Simulation summary

formula	system	theory	remark	result
one Mo atom on free-standing monolayer 1H-MoSe2 with a vacancy of one Mo and all its six Se neighbours	at the relaxed adatom position	r²SCAN+rVV10	this method missed its lab check	normal distance to the central plane of the 2D layer 0.50 Å
O⁻ + HfBr⁺ ion-pair channel of gas-phase HfOBr under electron impact	-	PBE0-D3(BJ)//ωB97X-D3(BJ)	not checked against measurements	thermochemical threshold at 0 K 13.06 eV